First-principles data

1. monoclinic HfO2, yttrium–hydrogen complex (Y_Hf–H_i), charge 0, C1 symmetry, atom: the defect's H, with 1 O, 1 Hf and 1 Y as neighbours: DFT-r2SCAN Einstein frequency along the stiffest axis (all other atoms fixed) 3422 cm-1, ν̃_E (intermediate-stiffness axis, all other atoms fixed) 869 cm-1, ν̃_E (softest axis, all other atoms fixed) 736 cm-1
2. wurtzite GaN (space group P63mc), O on N's site, charge +1, C3v symmetry, atom: the defect's O, with 4 Ga as neighbours: DFT-r2SCAN Einstein frequency along the stiffest axis (all other atoms fixed) 440 cm-1, ν̃_E (intermediate-stiffness axis, all other atoms fixed) 440 cm-1, ν̃_E (softest axis, all other atoms fixed) 436 cm-1
3. 4H-SiC (space group P63mc), F on C's site next to Si on C's site, 4H polytype, charge +3, C1 symmetry, atom: the defect's F, with 2 Si as neighbours: PBEsol at r2SCAN's lattice (remark: the structure may be metastable in r2SCAN) Einstein frequency along the stiffest axis (all other atoms fixed) 336 cm-1
4. β-Ga2O3 (space group C2/m), Al on Ga's site next to interstitial Ga, charge +1, at a 4-fold site of Ga, Cs symmetry, atom: the defect's Al, with 4 O and 1 Ga as neighbours: DFT-r2SCAN (remark: the structure may be metastable in r2SCAN) Einstein frequency along the stiffest axis (all other atoms fixed) 636 cm-1, ν̃_E (intermediate-stiffness axis, all other atoms fixed) 533 cm-1, ν̃_E (softest axis, all other atoms fixed) 426 cm-1
5. monoclinic ZrO2 (space group P21/c, #14), nitrogen–niobium complex (N_O–Nb_Zr), charge 0, at a 4-fold site of O, C1 symmetry, atom: the defect's N, with 1 Nb, 3 Zr and 4 O as neighbours: RPBE at r2SCAN's lattice Einstein frequency along the stiffest axis (all other atoms fixed) 673 cm-1
6. α-quartz SiO2 (space group P3221), Al on Si's site next to interstitial Li, charge 0, C2 symmetry, atom: the defect's Al, with 4 O and 1 Li as neighbours: DFT-r2SCAN Einstein frequency along the stiffest axis (all other atoms fixed) 628 cm-1, ν̃_E (intermediate-stiffness axis, all other atoms fixed) 580 cm-1, ν̃_E (softest axis, all other atoms fixed) 469 cm-1
7. ZB GaAs, hydrogen interstitial defect, charge +1, C3v symmetry, atom: the defect's H, with 1 As and 1 Ga as neighbours: DFT-r2SCAN Einstein frequency along the stiffest axis (all other atoms fixed) 2097 cm-1, ν̃_E (intermediate-stiffness axis, all other atoms fixed) 345 cm-1, ν̃_E (softest axis, all other atoms fixed) 345 cm-1
8. α-Al2O3, lanthanum–hydrogen complex (La_Al–H_i), charge +1, C1 symmetry, atom: the defect's H, with 1 O as neighbours: DFT-r2SCAN Einstein frequency along the stiffest axis (all other atoms fixed) 3275 cm-1, ν̃_E (intermediate-stiffness axis, all other atoms fixed) 1185 cm-1, ν̃_E (softest axis, all other atoms fixed) 667 cm-1
9. Si2N2O (space group Cmc21, #36), fluorine–hydrogen complex (F_O–H_i), charge -2, C1 symmetry, atom: the defect's H, with 1 Si as neighbours: DFT-r2SCAN (remark: the structure may be metastable in r2SCAN) Einstein frequency along the stiffest axis (all other atoms fixed) 1769 cm-1, ν̃_E (intermediate-stiffness axis, all other atoms fixed) 1106 cm-1, ν̃_E (softest axis, all other atoms fixed) 955 cm-1
10. 2H-AlN, aluminum interstitial, charge +1, Cs symmetry, atom: the defect's Al, with 3 N and 6 Al as neighbours: DFT-r2SCAN Einstein frequency along the stiffest axis (all other atoms fixed) 562 cm-1, ν̃_E (intermediate-stiffness axis, all other atoms fixed) 510 cm-1, ν̃_E (softest axis, all other atoms fixed) 483 cm-1
11. bixbyite In2O3 (space group Ia-3), N on O's site next to Zn on In's site, charge +1, C1 symmetry, atom: the defect's N, with 1 O, 1 Zn and 2 In as neighbours: DFT-r2SCAN Einstein frequency along the stiffest axis (all other atoms fixed) 753 cm-1, ν̃_E (intermediate-stiffness axis, all other atoms fixed) 417 cm-1, ν̃_E (softest axis, all other atoms fixed) 345 cm-1
12. diamond cubic Si (space group Fd-3m), Ga on Si's site next to interstitial C, charge -1, Cs symmetry, atom: the defect's C, with 3 Si as neighbours: DFT-r2SCAN Einstein frequency along the stiffest axis (all other atoms fixed) 983 cm-1, ν̃_E (intermediate-stiffness axis, all other atoms fixed) 694 cm-1, ν̃_E (softest axis, all other atoms fixed) 186 cm-1
13. beta-Si3N4, aluminum substitutional on silicon, charge -1, Cs symmetry, atom: the defect's Al, with 4 N as neighbours: PBEsol at r2SCAN's lattice Einstein frequency along the stiffest axis (all other atoms fixed) 534 cm-1
14. wurtzite ZnO, nitrogen interstitial defect, charge 0, Cs symmetry, atom: the defect's N, with 1 O and 2 Zn as neighbours: DFT-r2SCAN Einstein frequency along the stiffest axis (all other atoms fixed) 843 cm-1, ν̃_E (intermediate-stiffness axis, all other atoms fixed) 654 cm-1, ν̃_E (softest axis, all other atoms fixed) 231 cm-1
15. zinc blende AlAs, oxygen–silicon complex (O_As–Si_Al), charge +1, C3v symmetry, atom: the defect's Si, with 3 As as neighbours: DFT-r2SCAN Einstein frequency along the stiffest axis (all other atoms fixed) 342 cm-1, ν̃_E (intermediate-stiffness axis, all other atoms fixed) 341 cm-1, ν̃_E (softest axis, all other atoms fixed) 225 cm-1
16. indium gallium zinc oxide InGaZnO4 (space group P2/m, #10), phosphorus substitutional on oxygen, Ga and Zn ordered in rows, charge -1, Cs symmetry, atom: the defect's P, with 1 Zn and 3 In as neighbours: RPBE at r2SCAN's lattice (remark: the structure may be metastable in r2SCAN) Einstein frequency along the stiffest axis (all other atoms fixed) 491 cm-1
17. ordered Hf0.5Zr0.5O2 (space group Pc, #7), fluorine substitutional on oxygen, polar orthorhombic phase, Hf and Zr in alternate (001) planes, charge +1, at a 3-fold site of O, C1 symmetry, atom: the defect's F, with 2 Hf, 1 Zr and 2 O as neighbours: DFT-r2SCAN Einstein frequency along the stiffest axis (all other atoms fixed) 438 cm-1, ν̃_E (intermediate-stiffness axis, all other atoms fixed) 310 cm-1, ν̃_E (softest axis, all other atoms fixed) 230 cm-1
18. C (space group Fd-3m), interstitial N, charge +1, C2 but nearly C2v symmetry, atom: the defect's N, with 3 C as neighbours: DFT-r2SCAN Einstein frequency along the stiffest axis (all other atoms fixed) 1451 cm-1, ν̃_E (intermediate-stiffness axis, all other atoms fixed) 1104 cm-1, ν̃_E (softest axis, all other atoms fixed) 461 cm-1
19. diamond-cubic Ge (space group Fd-3m), N on Ge's site next to Si on Ge's site, at the measured lattice, charge +1, C3v symmetry, atom: the defect's N, with 1 Si and 3 Ge as neighbours: DFT-r2SCAN Einstein frequency along the stiffest axis (all other atoms fixed) 445 cm-1, ν̃_E (intermediate-stiffness axis, all other atoms fixed) 340 cm-1, ν̃_E (softest axis, all other atoms fixed) 339 cm-1